{"formula": "AgBaGaMg2", "sg": "I4mm", "case": "(100) surface, thickness t = 4.7 Å", "xc": "r2SCAN meta-GGA", "work function [eV]": 2.49}
{"formula": "AgHfZn", "sg": "I4mm", "case": "(100) surface, thickness t = 7.6 Å", "xc": "DFT (PBEsol)", "work function [eV]": 4.09}
{"formula": "Ge6Ir4Y", "sg": "I-42m", "case": "(001) surface, thickness t = 8.9 Å", "xc": "HISS", "remark": "doubtful", "work function [eV]": 5.00}
{"formula": "NiRhY4", "sg": "C2/c", "case": "(001) surface, thickness t = 5.0 Å", "xc": "HSE06 hybrid DFT", "work function [eV]": 2.94}
{"formula": "NNp2Sb", "sg": "R-3m", "case": "(11-20) surface, thickness t = 5.0 Å", "xc": "DFT (PBEsol)", "work function [eV]": 3.40}
{"formula": "CuFePd3", "sg": "Cmcm", "case": "(100) surface, thickness t = 7.8 Å", "xc": "r²SCAN+rVV10", "work function [eV]": 4.77}
{"formula": "Ga2Ir2MgSc", "case": "thin film exposing the (11-20) face, approximately 9 Å thick, with Ge on the outermost Ga sites", "xc": "vdW-DF-cx", "remark": "doubtful", "work function [eV]": 4.19}
{"formula": "InSc2Se", "sg": "P6_3/mmc", "case": "(11-20) surface, thickness t = 9.1 Å", "xc": "DFT (PBEsol)", "work function [eV]": 3.13}
{"formula": "Pd7V5", "sg": "C2/m", "case": "(100) surface, thickness t = 12.2 Å", "xc": "DFT (PBEsol)", "work function [eV]": 4.54}
{"formula": "CaMn2Sb2", "sg": "P-3m1", "case": "(11-20) surface, thickness t = 4.2 Å", "xc": "DFT-LDA", "remark": "not the ground state", "work function [eV]": 4.04}
{"formula": "Sr2MgZn", "case": "(110) film, about 8 Å thick, with In for the outermost Mg", "xc": "r2SCAN meta-GGA", "work function [eV]": 3.03}
{"formula": "CrTe4Ti2", "sg": "C2/m", "case": "(110) surface, thickness t = 10.8 Å", "xc": "DFT-LDA", "work function [eV]": 4.77}
{"formula": "GeHf", "sg": "Cmcm", "case": "(001) surface, thickness t = 9.6 Å", "xc": "r2SCAN meta-GGA", "work function [eV]": 3.60}
{"formula": "GaLiSi", "sg": "F-43m", "case": "(110) surface, thickness t = 10.3 Å", "xc": "r²SCAN+D3(BJ)-ATM+SOC", "remark": "doubtful", "work function [eV]": 4.16}
{"formula": "CuGe2LaNi", "sg": "P4/nmm", "case": "(100) surface, thickness t = 6.3 Å", "xc": "r²SCAN+rVV10", "work function [eV]": 3.93}
{"formula": "MoRu2", "sg": "P6_3/mmc", "case": "(0001) surface, thickness t = 13.0 Å", "xc": "DFT (PBEsol)", "work function [eV]": 4.73}
{"formula": "LaScRhSi2", "sg": "I-4m2", "case": "(100) surface, 6.2 Å film", "xc": "DFT-LDA", "work function [eV]": 3.83}
{"formula": "Au2NbZn3", "sg": "P4/mmm", "case": "(101) surface, thickness t = 8.3 Å", "xc": "HSE06 hybrid DFT", "work function [eV]": 4.66}
{"formula": "Ag2AuPt", "sg": "R-3m", "case": "(11-20) surface, thickness t = 4.2 Å", "xc": "DFT (PBEsol)", "work function [eV]": 4.84}
{"formula": "Mn3P", "sg": "I-4", "case": "(110) surface, thickness t = 12.4 Å", "xc": "DFT (PBEsol)", "remark": "doubtful", "work function [eV]": 4.52}
{"formula": "BCaNRu", "sg": "P4/nmm", "case": "(100) surface, thickness t = 7.1 Å", "xc": "HSE06 hybrid DFT", "work function [eV]": 3.50}
{"formula": "Au2MgSc2", "sg": "P4/mbm", "case": "(100) surface, thickness t = 7.6 Å", "xc": "HSE06 hybrid DFT", "work function [eV]": 3.72}
{"formula": "Au2BaInSn", "sg": "I-4m2", "case": "(100) surface, thickness t = 9.3 Å", "xc": "TM", "work function [eV]": 3.75}
{"formula": "CuMgP", "sg": "P6_3mc", "case": "(10-10) surface, thickness t = 10.2 Å", "xc": "r²SCAN+D3(BJ)-ATM", "work function [eV]": 4.27}
{"formula": "FePt2Ti", "case": "thin film exposing the (100) face, ~8 Å thick ({110} of the parent tetragonal lattice), outermost Fe replaced by Ni", "xc": "DFT-LDA", "remark": "doubtful", "work function [eV]": 4.52}
{"formula": "Se4VZr", "sg": "P2/m", "case": "two-dimensional (2D) nanosheet, 2 layers thick", "xc": "HSE06+D3(BJ)", "remark": "doubtful: the cells may be in different spin or electronic states, so their differences needn't come from the stated change", "work function [eV]": 6.09}
{"formula": "O4Sr2Ta", "sg": "I4/mmm", "case": "(100) surface, thickness t = 8.0 Å", "xc": "r2SCAN meta-GGA", "work function [eV]": 2.78}
{"formula": "AsScY", "sg": "P4/nmm", "case": "(100) surface, thickness t = 4.1 Å", "xc": "DFT-LDA", "work function [eV]": 3.43}
{"formula": "Co2ZnAl3", "sg": "P4/mmm", "case": "(110) surface, 8.1 Å film", "xc": "N12", "remark": "doubtful", "work function [eV]": 4.37}
{"formula": "L12 NbRh3", "case": "(111) surface, thickness t = 8.9 Å", "xc": "DFT (PBEsol)", "work function [eV]": 5.04}
{"formula": "CoRu7", "sg": "P-6m2", "case": "(11-20) surface, thickness t = 6.7 Å", "xc": "HSE06 hybrid DFT", "remark": "doubtful", "work function [eV]": 4.36}
{"formula": "4H-Ag", "sg": "P63/mmc", "case": "(10-11) surface, 11.4 Å film", "xc": "MS-PBEl", "work function [eV]": 4.23, "experiment": "Ag (fcc, Fm-3m): work function = 4.3 eV"}